Computed values

Compound & Case & Method & Mean length of its Si-Si bonds to the surface before the kick [Å] & Initial Si-H bond length within the group [Å] & pre-recoil total Bader charge of the fragment [e] \\
\hline
initially bare Si(100), with buckled dimers (p(2×2)), then modified (added H: 1.7 per nm²) & recoil ejection of SiH from the surface, kick along the outward normal to the group SiH as a whole, which has 3 Si-Si bonds to the surface and whose Si lies 1.38 Å below the highest atom, 1.18 nm² cell at 0 K & r2SCAN & 2.37 & 1.49 & 0.13 \\